DFT results

Formula  Space group  Case  Functional  Remark  Result  lab value
bcc vanadium metal  -  -  PET-OMat-S (machine-learned potential)  -  bulk modulus B 166 GPa  bulk modulus 154 GPa (single crystal, 298 K, from single-crystal elastic constants)
Sr2TeO  P4/mmm  -  rSCAN  -  calculated bandgap 1.79 eV  -
SrCd  Pm-3m  +2.25% shear strain between [001] and [110]  PBEsol  -  electron-phonon interaction constant lambda 0.345; electron mean free path at 300 K 7.945 nm  -
GaAl₂P₂Sb  #119  -  PET-OMat-S+D3(BJ) (machine-learned potential)  -  average volume per atom 22.9 Å3/atom  -
rock-salt zirconium(III) nitride  -  -  LDA  without LO-TO splitting  highest phonon wavenumber at q = 0 (without LO–TO splitting) 512 cm⁻¹  -
AlB2-type scandium diboride  -  +1.5% shear, axes [112̄0] and [0001]  CHGNet 0.3.0 (machine-learned potential)  -  strain energy per atom 0.480 meV per atom; τ 1.005 GPa  -
CuMgPdSn  #216  -  PBEsol  -  N(E) within ~0.2 eV of E_F 0.247 states/eV per atom; average electron speed at the Fermi level 11.06 10⁵ m/s; isotropic shear modulus μ (Hill approximation) 31.00 GPa; VRH Young's modulus 85.05 GPa; elastic stiffness c11 123.4 GPa; elastic stiffness c12 104.2 GPa  -
full-Heusler TiRu₂Al  -  -  PBEsol  -  average volume per atom 13.7 Å3/atom  -